DFT results

rMS-RPBEl predicts that Ti3Co2Cu (P4/mmm, no. 123) ((001) biaxial strain, ε = -1.5%) has a net magnetic moment of 0.2 μB/atom.
rev-vdW-DF2 gives Ru2Ni2GeSi (P4mm) a net magnetic moment of 0.2 μB/atom.
SOGGA predicts that CoCuAg8 (Cmmm, no. 65) (fixed CoCuPt8 cell) has a net magnetic moment of 0.1 μB/atom.
PBEsol+SOC gives NbFePtPd (I-4m2, no. 119) a net magnetic moment of 0.5 μB/atom.
AM05+U predicts that GeCu2O4 (Fddd) has a net magnetic moment of 0.0 μB/atom.
r2SCAN gives PbRuF6 (R-3, no. 148) a net magnetic moment of 0.2 μB/atom.
r²SCAN+D3(BJ) predicts that 1T-VTe2 (P-3m1, no. 164) (+2.25% shear, axes [1-100] and [11-20]) has a net magnetic moment of 0.4 μB/atom.
rVV10 predicts that orthorhombic CuGeO3 (uniaxially strained by -1.5% along [010], zero transverse strain) (remark: not the ground state) has a net magnetic moment of 0.2 μB/atom.
BEEF-vdW gives Sr2CrNbO6 (C2/m, no. 12) (+1% [010] uniaxial strain) (remark: not the ground state) a net magnetic moment of 0.3 μB/atom.
PBEsol gives PtNi4 (I4/m, no. 87) (-1.5% [110] uniaxial strain) a net magnetic moment of 0.6 μB/atom.
PBEsol predicts that Fe3GaGe2 (Cmmm, no. 65) has a net magnetic moment of 0.7 μB/atom.
PBEsol predicts that CrPtPdCu (F222, no. 22) has a net magnetic moment of 0.6 μB/atom.
WC predicts that VNiIrPt (Pmmm, no. 47) has a net magnetic moment of 0.1 μB/atom.
PBEsol+SOC gives Mn2STe (Pmn21, no. 31) (at 1.5 GPa) a net magnetic moment of 2.4 μB/atom.
HISS predicts that ScMnAsO (P4/nmm, no. 129) has a net magnetic moment of 1.2 μB/atom.
rVV10 gives ZrTiVS6 (P3m1, no. 156) (fixed ZrTiSnS6 cell) a net magnetic moment of 0.1 μB/atom.
r²SCAN+SOC predicts that CrTi2SiC4 (P3m1) has a net magnetic moment of 0.2 μB/atom.
PBEsol+SOC predicts that CrPd4 (I4/m) (remark: not the ground state) has a net magnetic moment of 0.6 μB/atom.
WC predicts that VPd5 (Cmmm, no. 65) has a net magnetic moment of 0.1 μB/atom.
HSE06 gives Fe3Pt3Sb2As (P-6, no. 174) a net magnetic moment of 1.0 μB/atom.
PBEsol gives Li2MnSnSe4 (I-4, no. 82) ((001) biaxial strain, ε = +1.5%) a net magnetic moment of 0.0 μB/atom.
HSE06 predicts that CoCu2In2 (P3m1) (at 8 GPa) (remark: doubtful) has a net magnetic moment of 0.3 μB/atom.
r²SCAN+rVV10 predicts that In2TiAlSb2P2 (P1, no. 1) has a net magnetic moment of 0.1 μB/atom.
SCAN+rVV10 predicts that LuOsH6 (R-3m) has a net magnetic moment of 0.1 μB/atom.
OFR2 gives WFe3 (Pm-3m, no. 221) a net magnetic moment of 0.5 μB/atom.
r²SCAN+rVV10 predicts that Co5Pt (Cmmm, no. 65) has a net magnetic moment of 1.7 μB/atom.
r2SCAN gives Ti6Rh2MnCo3 (I4mm, no. 107) a net magnetic moment of 0.3 μB/atom.
PBEsol predicts that Ba2TaMnO6 (Fm-3m, no. 225) (remark: not the ground state) has a net magnetic moment of 0.4 μB/atom.
HSE06 predicts that RuIrPbO6 (P312) (at 8 GPa) (remark: doubtful) has a net magnetic moment of 0.1 μB/atom.
r2SCAN gives Y2ZnCo3 (R-3m, no. 166) (remark: doubtful: it relaxed to a cell whose proportions differ from the given one's by over 8%) a net magnetic moment of 0.6 μB/atom.
HSE06 predicts that Mn2AuGe (P4/mmm, no. 123) has a net magnetic moment of 2.2 μB/atom.
LDA predicts that CrCo2GaC (P4/mmm, no. 123) has a net magnetic moment of 0.5 μB/atom.